Computed values

compound & theory & Hirshfeld partial charge on the Sn atom of the first product [e] & C-Cl bond length in the second product (bond formed by the reaction) [Å] & BO_Mayer(C–Cl) of the new bond in product 2 & net charge on C in the second product from Hirshfeld population analysis [e] \\
\hline
SnCl + CH$_{3}$Cl abstraction channel of the gas-phase SnCl$_{2}$ + CH$_{3}$ reaction & ωB97X-D3(BJ) & 0.26 & 1.77 & 0.97 & -0.08 \\